First-principles data

Task: estimate the r²SCAN result for Cu13Ge2 (P-1).
Answer: average QTAIM atomic volume of Cu 11.6 Å³ and average QTAIM atomic volume of Ge 14.5 Å³

Q: What does HSE give for orthorhombic SiC6N4H8F6 (Cmmm)?
A: The calculated VBM–CBM gap is 4.52 eV.

Task: estimate the r2SCAN+U result for monoclinic Cr1 Fe1 O8 V2 (C2/m).
Answer: bulk elastic modulus 156 GPa

Q: What does r2SCAN+U give for triclinic Br6 Hg1 Tl2 U1 (P1)?
A: The hole effective mass at 8° from [01−1] is 1.8 m0, the hole effective mass at 20° from the a axis is 7.5 m0 and the hole effective mass at 16° from [1−1−1] is 13 m0.

Task: estimate the r²SCAN result for orthorhombic Al5 Co2 La1 (Immm).
Answer: mean Bader charge on lanthanum atoms 1.44 e, mean Bader charge on cobalt atoms -3.80 e and mean Bader charge on aluminum atoms 1.23 e

Task: estimate the r²SCAN result for rhombohedral Cr1 V4 (R-3m).
Answer: TC 136 K, mean-field estimate of the ordering temperature 233 K, Weiss constant θ -186 K and energy width of the spin-wave spectrum 188 meV

Task: estimate the r²SCAN result for monoclinic C6 Nb1 Ta2 U3 (C2/m).
Answer: mean Bader charge on uranium atoms 1.70 e, mean Bader charge on tantalum atoms 2.00 e, mean Bader charge on niobium atoms 1.83 e and mean Bader charge on carbon atoms -1.82 e

Task: estimate the r²SCAN result for rhombohedral Ir2 Ni1 V1 (R-3m).
Answer: D(EF) 0.59 per eV per atom

Q: What does r²SCAN give for triclinic Cu1 O8 P2 Sr1 Zn1 (P-1)?
A: The average volume per atom is 11.7 Å^3/atom.

Q: What does r2SCAN+U give for orthorhombic B3 Ba4 Cu4 La4 O18 (Pmm2)?
A: The magnetic polarization J is 0.007 T and the spin polarization of the density of states at the Fermi level is -26 %.

Task: estimate the HSE result for triclinic Au2 Br5 Li1 (P1).
Answer: calculated VBM–CBM gap 1.23 eV

Q: What does r2SCAN+rVV10 give for orthorhombic Fe1 Ta4 Te4 (Pbam)?
A: The D(EF) with spin-orbit interaction is 0.30 per eV per atom.